According to AM05, orthorhombic HfTi$_{2}$Ga (space group Pmmm) has a DOS within ~0.2 eV of E$_{F}$ of 1.199 states/eV per atom and a ⟨v$_{F}$⟩ of 2.593 10⁵ m/s.
At the r2SCAN level, monoclinic NiPt$_{4}$ (space group C2/m) shows a net spin moment of 0.33 μB per atom.
According to r2SCAN, Cd4ZnTe5 (space group I-4m2) has a softest optical mode frequency at q = 0 (negative if unstable) of 30.10 1/cm, a Tr(κ$_{L}$)/3 at 300 K of 4.152 W/(m K), a κ$_{lat}$ ⊥ c at 300 K of 4.498 W/(m K) and a direction-averaged lattice contribution to the thermal conductivity at 300 K with every element isotopically pure of 4.211 W/(m K).
According to r2SCAN, monoclinic ordered PbSnSeTe$_{0.5}$S$_{0.5}$ (space group Cm) has a cell volume per atom of 29.3 A^3/atom.
At the MACE-MPA-0 (machine-learned potential) level, LiNbO3-type ZnSnO$_{3}$ (space group R3c) shows a heat of formation of -1.68 eV atom⁻¹.
At the SCAN level, cubic VFeCoGa (space group F$\bar{4}$3m) ((001) biaxial strain, ε = -0.8%) shows a net spin moment of 0.25 μB per atom.
At the PBEsol level, tetragonal Ba$_{2}$MgSe$_{2}$Cl$_{2}$ (space group I4/mmm) shows a θ$_{D}$^el of 183.7 K.
According to B3PW91, Li2NiO2 (space group Immm) has a calculated E$_{g}$ of 3.73 eV.
According to mBEEF, tetragonal GaAl$_{2}$P$_{2}$As (space group I$\bar{4}$m2) ((001) biaxial strain, ε = +3%) has a cell volume per atom of 21.8 A^3/atom.
According to HSE06, wurtzite BeS (space group P6$_{3}$mc) ((0001) biaxial strain, ε = +1%) has a calculated E$_{g}$ of 4.79 eV. In experiments on unstrained BeS (F-43m), the band gap is 5.5 eV.
At the PBEsol level, HfZrN2O (space group I4mm) (+0.5% uniaxial strain along [110]) shows an elastic strain energy of 0.316 meV per atom and a uniaxial normal stress (compression negative) of 1.146 GPa.
According to LDA, trigonal In$_{3}$AlN$_{3}$P (space group P3m1) has a cell volume per atom of 16.0 A^3/atom.
According to HSE06, trigonal Zn$_{3}$S$_{2}$Te (space group P3m1) has a calculated smallest valence-to-conduction band gap at the same k-point of 1.264 eV.
According to LDA, trigonal ScKTe$_{2}$ (space group P$\bar{3}$m1) has a m$_{e}$* of 0.63 mₑ.
At the HSE06 level, Cs2RbMg3H9 (space group R-3m) (-3% uniaxial strain along [11-20], other dimensions held) shows a mean nearest-neighbour distance of 2.194 angstrom, a shortest Rb–X distance (X in the first shell) of 2.984 angstrom and a longest Rb–X distance (X = first-shell neighbor) of 3.167 angstrom.
At the PBEsol level, LiIrTe2 (space group P63/mmc) (remark: without LO-TO splitting) shows an ω$_{max}$(Γ) of 242 1/cm.